At the HSE06 hybrid DFT level, tetragonal (P42/nmc) HfO2 with Zn on 9.38% of the cation sites and compensating vacancies on 4.69% of the O sites (stress-free, one quasi-random Hf29Zn3O61 cell) (remark: not checked against measurements; the tetragonal cell is distorted, and is tetragonal only on average) shows a mean electronic dielectric constant of 4.33.